## (100) surface of β-ZrF4, ligand transfer F* + CH3COOH → CH3COO* + HF, which hands CH3COO to a top Zr atom (originally bonded to 6 F), surface area of 1.54 nm² per cell
r²SCAN+rVV10 results
remark: not checked against measurements
adsorption energy E_ads prior to reaction, with negative values for exothermic adsorption: -1.76 eV
energy of the adsorbed products relative to the separated reactants, before desorption: -0.87 eV
reaction energy ΔE = E(separated products) − E(separated reactants), lowest-energy surface structure found: -0.70 eV

## H-covered GaN(000-1), reaction GaCl(g) + H* → GaHCl* (insertion in a surface bond) at a surface N atom, H on three top atoms in four, 1.05 nm² cell
r²SCAN+rVV10 results
remark: not checked against measurements
E_ads of the unreacted molecule (negative = bound): -1.56 eV
reaction energy ΔE, separated reactants → product: -1.04 eV

## bare c(4×4)β-reconstructed AlAs(001) surface, reaction Ga(C2H5)3(g) → Ga(C2H5)2* + C2H5* (dissociative adsorption) at the two atoms of one dimer (bare As and bare As), dimer at the centre of its block, simulation cell of 1.28 nm²
rev-vdW-DF2//r²SCAN+rVV10 results
remark: not checked against measurements
E_ads of the unreacted molecule (negative = bound): -0.74 eV
energy of the product at the best site found, relative to the separated reactants: -1.42 eV

## W(110), with half a layer of O in threefold hollows (2×1), reaction H2 → H* + H* (dissociative adsorption), 1.13 nm² cell
r²SCAN+rVV10 results
remark: not checked against measurements
E_ads of the unreacted molecule (negative = bound): -0.06 eV
reaction energy ΔE, separated reactants → product: -1.10 eV

## amorphous Si2N2O with NH2, OH and NH surface densities of 1.7, 3.4 and 3.4 nm⁻², respectively, etch step (*NH)(*O)Si(OH)2 + H2O(g) → (*NH)Si(OH)3 + *OH (H2O breaking the Si-O back bond; once the site has reacted with 1 H2O), scission of the 1.66 Å bond at the Si with starting bonds Si-O 1.62, 1.63, 1.66 Å and Si-N 1.71 Å, in-plane cell area 1.18 nm²
RPBE//r²SCAN+rVV10 results
remark: not checked against measurements; one patch of a glass that a learned potential made; one site of one small amorphous model; the surface is metastable, as it has a lower form
adsorption energy ΔE_ads of the unreacted species (more negative = more strongly bound): -0.43 eV
product energy relative to the separated reactants at the best site found: -0.25 eV

## SiO2(101) (α-cristobalite, 4.9 single silanols/nm²), reaction O-SiI3* + H2O → O-SiI2(OH)* + HI (co-reactant's ligand exchange; following O-H* + SiI4 → O-SiI3* + HI; the grafted Si is bonded to one O of the surface), in-plane supercell area of 1.63 nm²
HSE06-D3(BJ)//r²SCAN+rVV10 with a CCSD(T) cluster correction results
remark: not checked against measurements
binding energy of the reactant to the surface (negative if bound): -0.72 eV
net energy change from isolated reactants to isolated products: -0.41 eV
energy of reaction with all products still adsorbed, relative to the isolated reactants: -0.92 eV
ΔE for desorption of the volatile product: 0.50 eV

## amorphous HfO2 at zero adsorbate coverage, etch step *HfF + HF(g) → *HfF-F + H (on 1 O), where F is shared with Hf (HF splitting its H-F bond; once the site has reacted with 1 HF), surface area of 1.19 nm² per cell
r²SCAN+rVV10 results
remark: not checked against measurements; one patch of a glass that a learned potential made
adsorption energy E_ads prior to reaction, with negative values for exothermic adsorption: -0.61 eV
ΔE_rxn (separated reactants → product): -0.55 eV

## adsorbate-free β-Ga2O3(010), ligand transfer O* + NbCl5 → O-NbCl4* + Cl*, which hands Cl to a top Ga atom (originally bonded to 3 O), surface area of 1.37 nm² per cell
RPBE//r²SCAN+rVV10 results
remark: not checked against measurements; the surface is metastable, as it has a lower form
adsorption energy E_ads prior to reaction, with negative values for exothermic adsorption: -1.39 eV

## (0001)-oriented LaF3 surface, ligand transfer F* + Zn(CH3)2 → CH3* + ZnF(CH3), which hands CH3 to a top La atom (originally bonded to 9 F), surface area of 1.33 nm² per cell
HSE06-D3(BJ)//r²SCAN+rVV10 results
remark: not checked against measurements
adsorption energy E_ads prior to reaction, with negative values for exothermic adsorption: -0.74 eV
energy of the adsorbed products relative to the separated reactants, before desorption: 0.86 eV

## Ge(110) surface with H termination, reaction GeH3SiH3(g) + H* → GeH3* + SiH4(g) (exchange with a surface group; the molecule's Ge atom gives one of its own H atoms to the leaving group, and takes the surface's) at a surface Ge atom, A = 1.36 nm² per surface cell
rev-vdW-DF2//r²SCAN+rVV10 results
remark: not checked against measurements
E_ads of the unreacted molecule (negative = bound): -0.23 eV
E(separated products) − E(separated reactants): -0.37 eV
E(adsorbed products) − E(separated reactants), before desorption: -0.52 eV
energy cost of desorbing the gaseous product from the surface: 0.15 eV

## monoclinic ZrO2(-111), hydroxylated with 2.3 nm⁻² terminal OH, 2.3 nm⁻² bridging OH and 2.3 nm⁻² H2O, reaction O-H* + Ta(NMe2)5 → O-Ta(NMe2)4* + HNMe2 (first ligand exchange), A = 1.33 nm² per surface cell
rev-vdW-DF2//r²SCAN+rVV10 results
remark: not checked against measurements
E_ads of the unreacted molecule (negative = bound): -0.75 eV
E(separated products) − E(separated reactants): -0.46 eV
energy of reaction from isolated reactants to isolated products, at the best site identified: -1.07 eV
E(adsorbed products) − E(separated reactants), before desorption: -1.01 eV
energy cost of desorbing the gaseous product from the surface: 0.54 eV

## Ta-terminated θ-TaN(0001) surface, free of adsorbates, etch step CH3F(g) → CH3 (on 3 Ta) + F (on 3 Ta) (CH3F breaking its C-F bond), surface area of 0.89 nm² per cell
RPBE//r²SCAN+rVV10 results
remark: not checked against measurements; its electronic state is in doubt; the surface is metastable, as it has a lower form
adsorption energy E_ads prior to reaction, with negative values for exothermic adsorption: 0.09 eV
ΔE_rxn (separated reactants → product): -3.27 eV